Calculated properties

NpS2 (Fm-3m) was studied in r²SCAN, quasi-harmonic to first order, where its r²SCAN orientation-averaged coefficient of linear thermal expansion at 300 K equals 10.6 ×10⁻⁶ K⁻¹, its linear thermal expansivity α averaged from 300 K to 1000 K using the r2SCAN meta-GGA equals 11.1 ×10⁻⁶ K⁻¹ and its r2SCAN Grüneisen parameter γ at 300 K equals 1.72. ZnV2O6 (P-1) was studied in r²SCAN, quasi-harmonic to first order, where its r²SCAN orientation-averaged coefficient of linear thermal expansion at 300 K equals 12.0 ×10⁻⁶ K⁻¹, its linear thermal expansivity α averaged from 300 K to 1000 K using the r2SCAN meta-GGA equals 13.3 ×10⁻⁶ K⁻¹, its r2SCAN Grüneisen parameter γ at 300 K equals 1.12 and its r2SCAN thermal pressure coefficient at 300 K equals 3.03 MPa/K. Within r²SCAN, quasi-harmonic to first order, KBa2LuSi2O8 (C2/c) is found to have a r²SCAN orientation-averaged coefficient of linear thermal expansion at 300 K of 12.5 ×10⁻⁶ K⁻¹, a linear thermal expansivity α averaged from 300 K to 1000 K using the r2SCAN meta-GGA of 13.6 ×10⁻⁶ K⁻¹, a r2SCAN Grüneisen parameter γ at 300 K of 1.57 and a r2SCAN thermal pressure coefficient at 300 K of 3.21 MPa/K. Nb4SnB2S (P-6m2) was studied in r²SCAN, quasi-harmonic to first order, where its r²SCAN orientation-averaged coefficient of linear thermal expansion at 300 K equals 6.8 ×10⁻⁶ K⁻¹, its linear thermal expansivity α averaged from 300 K to 1000 K using the r2SCAN meta-GGA equals 7.6 ×10⁻⁶ K⁻¹ and its r2SCAN Grüneisen parameter γ at 300 K equals 1.54. CoP3 (Im-3) was studied in r²SCAN, quasi-harmonic to first order, where its r²SCAN orientation-averaged coefficient of linear thermal expansion at 300 K equals 5.9 ×10⁻⁶ K⁻¹, its linear thermal expansivity α averaged from 300 K to 1000 K using the r2SCAN meta-GGA equals 7.0 ×10⁻⁶ K⁻¹, its r2SCAN Grüneisen parameter γ at 300 K equals 1.16 and its r2SCAN thermal pressure coefficient at 300 K equals 2.70 MPa/K. Within r²SCAN, quasi-harmonic to first order, LuCoC2 (Amm2) is found to have a r²SCAN orientation-averaged coefficient of linear thermal expansion at 300 K of 7.3 ×10⁻⁶ K⁻¹, a linear thermal expansivity α averaged from 300 K to 1000 K using the r2SCAN meta-GGA of 8.6 ×10⁻⁶ K⁻¹, a r2SCAN Grüneisen parameter γ at 300 K of 1.38 and a r2SCAN thermal pressure coefficient at 300 K of 3.76 MPa/K. Within r²SCAN, quasi-harmonic to first order, TmZn2 (Imma) is found to have a r²SCAN orientation-averaged coefficient of linear thermal expansion at 300 K of 14.7 ×10⁻⁶ K⁻¹, a linear thermal expansivity α averaged from 300 K to 1000 K using the r2SCAN meta-GGA of 15.1 ×10⁻⁶ K⁻¹, a r2SCAN Grüneisen parameter γ at 300 K of 1.60 and a r2SCAN thermal pressure coefficient at 300 K of 3.44 MPa/K. Within r²SCAN, quasi-harmonic to first order, CaCd3Ge4P8 (P-4) is found to have a r²SCAN orientation-averaged coefficient of linear thermal expansion at 300 K of 4.0 ×10⁻⁶ K⁻¹, a linear thermal expansivity α averaged from 300 K to 1000 K using the r2SCAN meta-GGA of 4.8 ×10⁻⁶ K⁻¹, a r2SCAN Grüneisen parameter γ at 300 K of 0.51, a r2SCAN thermal pressure coefficient at 300 K of 0.81 MPa/K, a r2SCAN a-axis CTE at 300 K of 10.2 ×10⁻⁶ K⁻¹ and a coefficient of thermal expansion α_b in the b direction at 300 K calculated with r2SCAN of 10.2 ×10⁻⁶ K⁻¹.